First-principles data

Crystal  Functional  Result
film of gallium(010) on lithium niobate-type lithium tantalate (11−20)  r2SCAN+rVV10 with HSE06 band edges  n-type Schottky barrier 0.97 eV
8H-silicon carbide  DFT (r2SCAN)  298 K rms displacement ⟨u_c²⟩^(1/2) of silicon atoms 0.049 Å